Compound	Symmetry	System	Theory	Remark	Result
β-Si3N4(0001) with 6.0 OH and 6.0 NH per nm², carrying the product of O-H* + Ru(EtCp)2 → O-Ru(EtCp)* + EtCpH	-	H2 adsorbed, supercell area of 1.50 nm²	ωB97M-V//r2SCAN+rVV10	not checked against measurements; includes a rearrangement of the surface; the slab has a lower form	molecular adsorption energy (negative if bound) -0.41 eV
ordered Hf₀.₅Zr₀.₅O₂	Pc, #7	Sr-on-Hf substitution, defect with net charge -2 in the polar orthorhombic polymorph, (001) planes occupied alternately by hafnium and zirconium	r²SCAN	such values missed their lab check, which had only other elements; the frozen core may make Hf's shifts 10 to 20% too large	initial-state Hf 4f binding-energy shift from the perfect crystal (mean over 2 atoms 3.6 Å from the defect's centre) -0.37 eV; initial-state Hf 4f binding-energy shift from the perfect crystal (one atom 3.8 Å from the defect's centre) -0.43 eV
low-cristobalite SiO₂(101) covered with NH₂ at an areal density of 4.9 nm⁻²	-	C atom (in C9H24HfN3; bonded to 3 H and C; one of 3 alike) of the adsorbed product of the step N-H* + Hf(NEtMe)4 → N-Hf(NEtMe)3* + HNEtMe, at a coverage of 0.61/nm²	r2SCAN+rVV10	one of several forms of this termination; the surface is metastable, as it has a lower form; the product may have lower forms	bond length C-H 1.09 Å; bond length C-C 1.52 Å; height above the adsorbate-free surface's top heavy atom 1.4 Å
Ta₂Be	I4/mcm, #140	-	r²SCAN	not checked against measurements	share of the Fermi surface area (closed electron pockets) 45 %; share of the Fermi surface area (closed hole pockets) 55 %